With DFT-HSE06, we obtain for a dangling bond on a Si atom back-bonded to three Si atoms, with F added, near the interface between Al2O3 and Si(001) (0.9 Å into the Si from interface 1, the upper (001) face of Si against Al2O3) (remark: one site in one model; the site was built around H, so may be tight; a lower structure may be missing; the passivant also bonds to other atoms; not checked against measurements) a binding energy ΔE_b at E_F − E_V(Si) = 0 (reference: F interstitial 8.0 Å into the Si, positive for a bound state) of 2.04 eV, an energy gained on trapping F from an interstitial site 8.0 Å deep in the Si with E_F at Si midgap of 2.65 eV and a binding energy relative to interstitial F at a depth of 8.0 Å in the Si (positive if bound) with the Fermi level at the Si conduction band minimum of 2.08 eV.